1. Ba3Zn2P4 (C2/m), Ag-on-Zn substitution (Ag_Zn), substitution level 1/8: HSE computed gap between the highest occupied and lowest unoccupied levels 0.000 eV
2. ordered Sn0.375Ge0.375Si0.25 (Pmm2), C-on-Si substitution (C_Si) (next to 2 Ge and 2 Sn), substitution level 1/8: HSE12s computed gap between the highest occupied and lowest unoccupied levels 0.028 eV
3. MgMnBi2S4Br2 (C2/m), As-on-S substitution (As_S) (4-fold site), substitution level 1/12: SCAN0 (remark: not the ground state) computed gap between the highest occupied and lowest unoccupied levels 1.479 eV, net magnetic moment of the simulation cell (spin only) 14 μ_B, max. atomic spin moment ms 4.554 μ_B
4. ordered In0.25Ga0.75Sb (R3m), neutral missing Sb atom (v_Sb) (site 5 of 8), simulation box of 48 atoms: DFT-LDA computed gap between the highest occupied and lowest unoccupied levels 0.000 eV
5. PdSnSe4 (C2/m), neutral Sn-on-Se antisite (Sn_Se) (next to 1 Pd and 2 Sn), simulation box of 36 atoms: HSE06+D3(BJ) computed gap between the highest occupied and lowest unoccupied levels 0.000 eV
6. YAgW2O8 (C2/m), neutral W vacancy (4-fold site), 24-atom cell: GGA-PBEsol computed gap between the highest occupied and lowest unoccupied levels 0.000 eV
7. Bi2Si3O9 (P63/m), Er-on-Bi substitution (Er_Bi), substitution level 1/4: CAM-B3LYP computed gap between the highest occupied and lowest unoccupied levels 8.081 eV, net magnetic moment of the simulation cell (spin only) 3 μ_B, max. atomic spin moment ms 2.958 μ_B
8. bismuth(I) bromide (BiBr) (P-1), Pb-on-Bi substitution (Pb_Bi) (site 1 of 4), substitution level 1/16: rVV10 computed gap between the highest occupied and lowest unoccupied levels 0.000 eV
9. roquesite (copper indium disulfide), Tl-on-In substitution (Tl_In), substitution level 1/8: DFT-LDA computed gap between the highest occupied and lowest unoccupied levels 0.000 eV
10. BaReF6 (R-3m), Mn-on-Re substitution (Mn_Re), substitution level 1/8: DD-r2SCANH computed gap between the highest occupied and lowest unoccupied levels 4.623 eV, net magnetic moment of the simulation cell (spin only) 24 μ_B, max. atomic spin moment ms 2.760 μ_B
11. ordered In0.25Ga0.75N (P-4m2), As-on-N substitution (As_N) (next to 2 Ga and 2 In), substitution level 1/16: r²SCAN computed gap between the highest occupied and lowest unoccupied levels 0.106 eV
12. hexagonal moly disilicide: LMBJ computed gap between the highest occupied and lowest unoccupied levels 0.101 eV
13. corundum-type diindium trisulfide, Re-on-In substitution (Re_In), substitution level 1/12: HSE computed gap between the highest occupied and lowest unoccupied levels 0.213 eV
14. In2Ga2PSb3 (P3m1), neutral missing Ga atom (v_Ga) (next to 1 P and 3 Sb), simulation box of 32 atoms: r2SCAN+rVV10 computed gap between the highest occupied and lowest unoccupied levels 0.000 eV
15. KCuHfS3 (Cmcm), Nb-on-Hf substitution (Nb_Hf), substitution level 1/6: GGA-PBEsol computed gap between the highest occupied and lowest unoccupied levels 0.029 eV
16. CoAlCl6, neutral missing Al atom (v_Al) in a sheet, simulation box of 32 atoms: GGA-PBEsol computed gap between the highest occupied and lowest unoccupied levels 0.112 eV
17. K2Pd3Te4 (Fmmm), As substituting for Te, 1 in 16: GGA-PBEsol computed gap between the highest occupied and lowest unoccupied levels 0.000 eV
18. SrAl2P2 (P63/mmc), Ga-on-Al substitution (Ga_Al), substitution level 1/12: r2SCAN50 computed gap between the highest occupied and lowest unoccupied levels 2.578 eV
19. half-Heusler LuPtSb (F-43m), Au substituting for Pt, 1 in 8: optPBE-vdW computed gap between the highest occupied and lowest unoccupied levels 0.000 eV
20. chalcopyrite ZnSnAs2 (I-42d), Mo substituting for Zn, 1 in 8: GGA-PBEsol computed gap between the highest occupied and lowest unoccupied levels 0.000 eV
21. Ga8P2As5Sb (Pm), Zn substituting for Ga (site 5 of 8), 1 in 16: BEEF-vdW computed gap between the highest occupied and lowest unoccupied levels 0.000 eV
22. GeSi2 (Amm2), neutral Ge vacancy (next to 1 Ge and 3 Si), 36-atom cell: vdW-DF-C09 computed gap between the highest occupied and lowest unoccupied levels 0.000 eV
23. VTaO4 (P2/c), neutral O vacancy (next to 1 Ta and 2 V), 24-atom cell: TPSSh computed gap between the highest occupied and lowest unoccupied levels 0.867 eV, net magnetic moment of the simulation cell (spin only) 8 μ_B, max. atomic spin moment ms 1.852 μ_B
24. Lu2AlNbO7 (Cm), neutral Lu vacancy, 33-atom cell: DSH computed gap between the highest occupied and lowest unoccupied levels 4.746 eV, net magnetic moment of the simulation cell (spin only) 3 μ_B, max. atomic spin moment ms 0.829 μ_B
25. silver tetrathioarsenate (Ag3AsS4) (I-42m), Sn-on-As substitution (Sn_As), substitution level 1/5: GGA-PBEsol computed gap between the highest occupied and lowest unoccupied levels 0.000 eV
26. In4Ga3P6As (R3m), Ge substituting for Ga (site 1 of 3), 1 in 9: OFR2 computed gap between the highest occupied and lowest unoccupied levels 0.000 eV
27. YPt2B (P3212), Ir-on-Pt substitution (Ir_Pt), substitution level 1/18: r2SCAN+rVV10 computed gap between the highest occupied and lowest unoccupied levels 0.000 eV
28. FeSeO4 (Pmn21), N substituting for O (site 1 of 3), 6.25% N: HISS (remark: not the ground state) computed gap between the highest occupied and lowest unoccupied levels 3.336 eV, net magnetic moment of the simulation cell (spin only) 17 μ_B, max. atomic spin moment ms 4.000 μ_B
29. TiTcPtAl (F-43m), neutral Ti-on-Pt antisite, 32-atom cell: GGA-PBEsol computed gap between the highest occupied and lowest unoccupied levels 0.000 eV
30. ZrBr2I2 (P-1), Ta-on-Zr substitution (Ta_Zr), substitution level 1/6: DD-r2SCANH computed gap between the highest occupied and lowest unoccupied levels 2.409 eV, net magnetic moment of the simulation cell (spin only) 1 μ_B, max. atomic spin moment ms 0.744 μ_B
31. Sn3PtS7Te (R3m), Nb-on-Pt substitution (Nb_Pt), substitution level 1/4: GGA-PBEsol computed gap between the highest occupied and lowest unoccupied levels 0.000 eV
32. Ga7As5Sb2 (Imm2), Se-on-Sb substitution (Se_Sb), substitution level 1/4: GGA-PBEsol computed gap between the highest occupied and lowest unoccupied levels 0.000 eV